AgLuSSe (R-3m), (11-20) plane strained biaxially by -1.5% | HISS | calculated smallest valence-to-conduction band gap at the same k-point 2.812 eV